Calculated properties

1. Li₄Cl₃Br [C2/m], -2.4% biaxial strain in the (010) plane: PBE CBM effective mass 0.40 m_0
2. Pb₂TiSnO₆ [Amm2], +4.5% shear strain between [001] and [010]: MS2 CBM effective mass 0.39 m_0
3. AlNbO4 [P-4m2]: PBE (remark: doubtful) CBM effective mass 0.71 m_0
4. Se₃MoO₁₂ [P4]: r2SCAN (remark: doubtful: the gap is so narrow that the bands may be inverted) CBM effective mass 0.53 m_0
5. HfVO4 [Cm]: PBEsol (remark: doubtful: the gap is so narrow that the bands may be inverted) CBM effective mass 2.39 m_0
6. InAl₃O₆ [Cm]: WC CBM effective mass 0.34 m_0
7. LaScO3 [P3m1]: LDA CBM effective mass 1.01 m_0
8. hafnium titanate (HfTiO₄) [Pmmm], -0.75% uniaxial strain along [010]: PBE (remark: doubtful) CBM effective mass 1.01 m_0
9. Mo₄S₅Se₃ [Cm], -3.6% biaxial strain in the (100) plane, other dimensions held: vdW-DF2 (remark: doubtful) CBM effective mass 0.66 m_0
10. carborundum (SiC) [P3m1], at 4.5 GPa: RPBE CBM effective mass 0.35 m_0; vs measured: SiC (phase not stated) at ambient pressure: electron mass 0.6 m_e
11. BSbO₄ [I4₁/amd]: PBEsol CBM effective mass 0.27 m_0
12. In4SeS3 [P1], +1.5% biaxial strain in the (001) plane: r2SCAN+D4 (remark: doubtful) CBM effective mass 0.29 m_0
13. H₂InFeO₄ [Pm]: PBE (remark: not the ground state; doubtful) CBM effective mass 3.50 m_0
14. Ga₂AlAs₃ [Imm2], +0.8% uniaxial strain along [010]: PBE CBM effective mass 0.04 m_0
15. HfZrGe₂O₈ [I4̄]: PBE CBM effective mass 0.82 m_0
16. YScAl₄N₆ [Cm], -1.5% biaxial strain in the (001) plane: SCAN CBM effective mass 0.46 m_0